Calculated properties

Formula  Space group  Case  Method  Remark  Result
LiCu₃In₂  P6₃/mmc  -  PW91  -  calculated energy gap 0.00 eV
TaNbMo₂C₂  P3m1  P3m1-type order, 30% pairs of dissimilar atoms  r²SCAN  doubtful: it includes the strain energy of another functional's geometry  ΔE relative to the P3m1 ordered structure (40% unlike pairs) 3.649 meV atom⁻¹